First-principles data

rhombohedral V4Mo3 [R-3m], Ti substitutional on vanadium (site 1 of 2), on 1 of 16 sublattice sites
functional: r2SCAN
energy of substitution: 0.29 eV